{"compound": "CaMg2NpO6", "space_group": "R3, No. 146", "method": "r2SCAN meta-GGA", "magnetization [T]": 0.094}
{"compound": "blödite-type Na2Ni(SO4)2·4H2O", "method": "r2SCAN+U", "magnetization [T]": 0.096}
{"compound": "Sc2Mg3In", "space_group": "Fmmm, No. 69", "method": "r2SCAN meta-GGA", "magnetization [T]": 0.072, "Fermi-level spin polarization [%]": 5}
{"compound": "ScTi2GaN", "space_group": "P4/mmm, No. 123", "method": "r2SCAN meta-GGA", "magnetization [T]": 0.068, "Fermi-level spin polarization [%]": 21}
{"compound": "K2MnU2Te6", "space_group": "C2/m", "method": "r2SCAN+rVV10", "magnetization [T]": 0.26, "Fermi-level spin polarization [%]": 100}
{"compound": "CaMgVF6", "space_group": "P-31c, No. 163", "method": "r2SCAN+U", "magnetization [T]": 0.30}
{"compound": "VSb3Se8", "space_group": "R-3m, No. 166", "method": "r2SCAN+rVV10", "magnetization [T]": 0.072, "Fermi-level spin polarization [%]": -16}
{"compound": "CsAg2ReBr8", "space_group": "P-1, No. 2", "method": "r2SCAN+rVV10", "magnetization [T]": 0.088, "Fermi-level spin polarization [%]": 42}